DFT results

## GeSn2N4 (space group #11), -2% [001] uniaxial strain
DFT (PBEsol) results
longest distance from N to its first shell of neighbours: 2.056 Å
mean transverse strain: 0.683 %

## ScBN2 (space group #8), +1.6% biaxial strain parallel to (100)
DFT (PBEsol) results
longest distance from N to its first shell of neighbours: 2.346 Å
strain normal to the (100) plane: -0.935 %

## ordered Al0.5Ga0.5B2N3 (space group #6), -1% biaxial strain parallel to (001)
r2SCAN meta-GGA results
longest distance from N to its first shell of neighbours: 1.671 Å
strain normal to the (001) plane: 0.264 %

## ordered Ge1.5Si1.5N4 (space group #44), +3% biaxial strain parallel to (001)
r2SCAN meta-GGA results
longest distance from N to its first shell of neighbours: 2.026 Å
strain normal to the (001) plane: -2.265 %